formula  space group  system  theory  result
Pa(PO4)F2  Pmmn  -  r²SCAN+rVV10 shifted to the HSE06 gap  n(0) 1.61; ion-clamped dielectric constant 2.58; index of refraction n for 589 nm light 1.63; zero-frequency electronic birefringence Δn(0) 0.012; optical anisotropy Δn (589 nm) 0.015; constringence 42
Cs₃As₅O₉  P31m, No. 157  -  r2SCAN  bulk elastic modulus 17 GPa
ScMg₃Cu₄  P4/mmm, No. 123  -  r2SCAN  Im ε_inter at ħω = 3 eV 9.3; Im ε_inter at ħω = 5 eV 5.6
La₂Cu₂O₅  P4₂/m, No. 84  -  r²SCAN+U  formation energy from the elements -2.45 eV per atom
Ag2HP3O9  P-1  -  r2SCAN  calculated minimum vertical gap between the valence and conduction bands 2.63 eV
KMo₃S₃  P6₃/m, No. 176  -  r²SCAN+rVV10  average volume per atom 20.7 Å3/atom
Na₄InPu₃S₈  R-3m, No. 166  -  r2SCAN  DOS at the Fermi level (SOC included) 0.10 per eV per atom
Rb₂Li₂CoO₄  P-1, No. 2  -  r²SCAN+U shifted to the HSE06 gap  real part of the refractive index at 589 nm with the electric field 30° off the b axis 1.83; refractive index at 589 nm in a direction 27° from the a axis 1.90; RI at 589 nm (close to the ab-plane normal) 1.96
CrRu₃  Pmm2, No. 25  -  r2SCAN  density of states at the Fermi energy 0.89 per eV per atom
Y₃GaS₆  Cmc2₁, No. 36  -  r²SCAN with spin–orbit coupling  SOC-induced valence-band spin splitting 1 meV; conduction band spin-splitting energy 0.00 meV
YPtGa₃  I4mm, No. 107  -  r2SCAN  Re(ε) at 633 nm -4.9; dielectric loss factor ε″ at 633 nm wavelength 24
Rb₂TaSeCl₅  I4mm, No. 107  -  r²SCAN+rVV10  me* (DOS) 3.9 m₀; effective density of states in the conduction band at 300 K 2e+20 cm⁻³; ΔE to next CB 0.41 eV; mh 1.5 m₀; mdh* 2.7 m₀; effective DOS Nv (T = 300 K) 1.1e+20 cm⁻³
BaTa2S6  C2/m  -  r²SCAN+rVV10  me* (DOS) 2.6 m₀; effective density of states in the conduction band at 300 K 1e+20 cm⁻³; ΔE to next CB 0.49 eV; mh 0.75 m₀; mdh* 0.73 m₀; effective DOS Nv (T = 300 K) 1.6e+19 cm⁻³
KTl(CN)₄  I4₁/a, No. 88  -  r2SCAN  number of 2p electrons per carbon atom in filled states 2.5; centre of gravity of the occupied C 2p states with respect to the top of the valence band -1.30 eV; number of 2p electrons per nitrogen atom in filled states 3.5; centre of gravity of the occupied N 2p states with respect to the top of the valence band -0.99 eV
Zr₃Au₄  I4/mmm, No. 139  -  r2SCAN  single-crystal elastic constant C11 188 GPa; single-crystal elastic constant C12 136 GPa; single-crystal elastic constant C13 110 GPa; single-crystal elastic constant C33 241 GPa; single-crystal elastic constant C44 70.1 GPa; single-crystal elastic constant C66 95.0 GPa
Gd₂Hf₂O₅S₂  I4/mmm, No. 139  -  r2SCAN  me* (DOS) 1.9 m₀; effective density of states in the conduction band at 300 K 6.3e+19 cm⁻³; energy difference from the first conduction band to the next with the same spin 0.28 eV; mh 0.81 m₀; mdh* 2.6 m₀; effective DOS Nv (T = 300 K) 1.1e+20 cm⁻³
Rb3Ag2NpBr9  P-3m1  237Np Mössbauer spectrum  r2SCAN  δ(Np) relative to NpAl₂ 2 mm/s
Sr3CaBr8  R-3m  -  r²SCAN+rVV10  effective hole mass parallel to the ab plane 1.8 m₀; hole effective mass along c 0.67 m₀
Sr₂NiSn₆  P-3m1, No. 164  -  r2SCAN  Sr 4d partial density of states at the Fermi level per eV per Sr atom 0.23; Ni 3d partial density of states at the Fermi level per eV per Ni atom 0.43; Sn 5s partial density of states at the Fermi level per eV per Sn atom 0.085; Sn 5p partial density of states at the Fermi level per eV per Sn atom 0.37
YAu₄Zn  C2/m, No. 12  -  r2SCAN  density of states at the Fermi energy 0.35 per eV per atom
Y₂CI₂  P-3m1, No. 164  -  r²SCAN+rVV10  average electron effective mass 0.51 m₀
Ba3Sr2As3  P63/mcm  -  r²SCAN+rVV10  electron population outside the atomic regions per formula unit 0.30
Cs₂Li₂NpS₄  C2/m, No. 12  -  r²SCAN+rVV10  me* (DOS) 10 m₀; effective density of states in the conduction band at 300 K 7.9e+20 cm⁻³; energy difference from the first conduction band to the next with the same spin 0.01 eV; mh 5.2 m₀; mdh* 5.6 m₀; effective DOS Nv (T = 300 K) 3.3e+20 cm⁻³
Rb₂TlMn₂Cl₇  I4/mmm, No. 139  -  r²SCAN+U+rVV10  Vzz(Mn) -0.84 ×10²¹ V/m²; quadrupole asymmetry parameter for manganese 0.00; Mn quadrupolar coupling constant CQ (absolute value) 6.74 MHz; highest-frequency Mn NQR line 2.02 MHz